Simulation summary

rSCAN predicts that TiVCN [#160] (pressurized to 7.5 GPa) has an average volume per atom of 9.0 Å^3/atom.
vdW-DF-cx predicts that Ca2MgO3 [Immm] (at 4.5 GPa) has a theoretical min. direct gap of 4.494 eV.
SCAN+rVV10 gives Ga2Ni4AgCo [#139] a DOS within ~0.4 eV of EF of 0.529 states/eV per atom, an electron spin polarization in an energy window around EF of -27.92 % and a maximum local spin moment of 1.901 μ_B.
r2SCAN meta-GGA gives Na2LiRhCl6 [R3] (remark: doubtful) an effective mass of electrons of 4.43 mₑ.
WC gives Pb3Se2Te [#11] a theoretical min. direct gap of 0.532 eV.
HSE06 hybrid DFT predicts that CoPdAs [F-43m] (on the lattice of RuPdAs) (remark: doubtful: the cells may be in different spin or electronic states, so their differences needn't come from the stated change) has a lowest optical phonon frequency at Γ (imaginary shown as negative) of 170.8 cm-1.
SOGGA predicts that MgScTiCSn [#47] ([010] axis strained uniaxially by +0.75%) has an average volume per atom of 16.5 Å^3/atom.
DFT (PBEsol) gives ordered Ga0.5Al0.5N [#156] (pressurized to 3 GPa) a lowest optical phonon frequency at Γ (imaginary shown as negative) of 179.9 cm-1, an average lattice thermal conductivity at 300 K of 182.8 W m-1 K-1, a lattice thermal conductivity perpendicular to the c axis at 300 K of 210.5 W m-1 K-1 and a lattice thermal conductivity (κxx + κyy + κzz)/3 at 300 K with one isotope per element of 198.0 W m-1 K-1.
WC gives NbAlMg2O6 [#225] a theoretical min. direct gap of 1.688 eV.
DFT (PBEsol) predicts that monoclinic WO3 [#14] ([010] axis strained by +3%, remaining dimensions unchanged) has a strain energy Es of 3.677 meV per atom and a tension-positive uniaxial stress of 3.327 GPa.
HSE06 hybrid DFT gives InGa2Al2As5 [Cm] a theoretical Eg of 1.56 eV.
r2SCAN meta-GGA gives orthorhombic BaSi2 ([010] axis strained uniaxially by -2%) (remark: doubtful) a mean electronic dielectric constant ε∞ of 10.34 and a long-wavelength index of refraction (isotropic average) of 3.216.